Computed values

formula & symmetry & system & theory & remark & result \\
\hline
orthorhombic Sr2CdPSb & #36 & - & DFT (PBEsol) & - & volume per atom 29.2 Å³/atom \\
BaMgW2O8 & I-4m2 & - & r2SCAN+rVV10 & doubtful & directionally averaged hole effective mass (harmonic mean) 2.028 m₀ \\
IrRh2Al3 & P4/mmm & - & AM05+SOC & - & ΔH_f -1.03 eV/atom \\
orthorhombic PtTe5 & #65 & - & optB88-vdW & - & mean density of states in a window of roughly ±0.2 eV centred on E_F 0.325 states/eV per atom \\
ZrVNb2 & Imm2 & - & MACE-MPA-0 (machine-learned potential) & - & ΔE_mix vs. Fd-3m VNb and Fd-3m ZrNb 19.43 meV atom⁻¹ \\
hexagonal LiBa2AgSb2 & #187 & - & r2SCAN meta-GGA & - & ΔH_f -1.04 eV/atom \\
Cd2Mg2S3Te & R3m & - & PET-OMAD-S+D3(BJ) (machine-learned potential) & - & K_0 54 GPa \\
tetragonal In3BN2P2 & #115 & - & DFT (PBEsol) & - & C33 185.8 GPa; C44 71.73 GPa; Hill-averaged Poisson ratio 0.320; Vickers hardness predicted by an empirical model 7.136 GPa; v_L (polycrystal) 5.658 km s⁻¹; transverse wave speed c_T in a polycrystalline solid 2.910 km s⁻¹ \\
monoclinic K3GeSe3 & #12 & ε_biax = -3.6% in the (010) plane & PET-MAD-S 1.6+D3(BJ) (machine-learned potential) & - & volume per atom 29.3 Å³/atom \\
LaCo4Ga & Cmmm & - & SevenNet-l3i5 (machine-learned potential) & doubtful: it relaxed to a cell whose proportions differ from the given one's by over 8% & volume per atom 14.9 Å³/atom \\
ZrGe & Cmcm & +1.5% biaxial strain in the (001) plane & HSE12 & - & mean density of states in a window of roughly ±0.2 eV centred on E_F 0.254 states/eV per atom; avg. Fermi velocity v_F 5.201 10⁵ m/s; strain energy per atom 6.639 meV atom⁻¹; half-trace of the in-plane stress tensor (compression negative) 3.584 GPa \\
rhombohedral Y2Cu3Si & #166 & - & DFT (PBEsol) & - & lowest ω_opt(Γ) (< 0 if imaginary) 122.0 cm⁻¹; ab-plane electron-phonon resistivity at room temperature 50.37 μΩ cm; phonon contribution to the c-axis resistivity at room temperature 36.85 μΩ cm; electron-phonon coupling strength λ 0.544; 300 K electron mean free path 3.555 nm \\